With PBE, we obtain for Ge_Pb[0] (next to 2 Ge and 2 Pb) in tetragonal GePb2 (I-4m2) (periodic cell with 30 atoms) an electronic density of states near the Fermi level (within about 0.4 eV) of 0.295 states/eV per atom. Calculations on triclinic AlIn5N2As3Sb (P1) with PBEsol yield an electronic density of states near the Fermi level (within about 0.4 eV) of 0.107 states/eV per atom. Calculations on Ga_Si (site 3 of 3) in tetragonal Si5CGe4 (I-4m2) (doped with 20% gallium) with PBEsol (remark: doubtful) yield an electronic density of states near the Fermi level (within about 0.4 eV) of 0.183 states/eV per atom. Calculations on N_C (next to 4 Hf and 2 Ti) in cubic Hf3TiC4 (Pm-3m) (substituted fraction x = 1/16) with r2SCAN yield an electronic density of states near the Fermi level (within about 0.4 eV) of 0.137 states/eV per atom. Calculations on Pb substituting for Mo (next to 4 Mo and 4 W) in WMo2 (C2/m) (25% Pb) with MS2 yield an electronic density of states near the Fermi level (within about 0.4 eV) of 0.599 states/eV per atom. Calculations on Ti_V in Cu3Au-type VPt3 (doped with 12.5% titanium) with AM05 yield an electronic density of states near the Fermi level (within about 0.4 eV) of 0.996 states/eV per atom, a spin polarization near the Fermi level of 64.92 %, a total magnetic moment per cell of 9.003 Bohr magnetons and a maximum spin magnetic moment on a single atom of 1.392 Bohr magnetons. With PBEsol, we obtain for orthorhombic Co4HfZrGe4 (Cmmm) an electronic density of states near the Fermi level (within about 0.4 eV) of 0.690 states/eV per atom. With r2SCAN, we obtain for V_Sr[0] in hexagonal SrAlSi (P-6m2) (periodic cell with 24 atoms) an electronic density of states near the Fermi level (within about 0.4 eV) of 0.331 states/eV per atom. With PBEsol, we obtain for V_Al[0] (next to 6 Al, 3 Co, 1 Ni and 4 Ru) in trigonal Ru3CoNi2Al6 (P-3m1) (periodic cell with 36 atoms) an electronic density of states near the Fermi level (within about 0.4 eV) of 0.371 states/eV per atom. With PBE, we obtain for a neutral Hf-on-Ni antisite in HfNi2Si2 (I4/mmm) (25-atom cell) an electronic density of states near the Fermi level (within about 0.4 eV) of 0.445 states/eV per atom. With PBEsol, we obtain for Nb substituting for W (next to 8 Al and 4 Cu) in W2NiCuAl4 (P4/mmm) (25% Nb) an electronic density of states near the Fermi level (within about 0.4 eV) of 0.736 states/eV per atom. With vdW-DF-cx, we obtain for orthorhombic TaNbMo2P4 (Amm2) an electronic density of states near the Fermi level (within about 0.4 eV) of 0.431 states/eV per atom.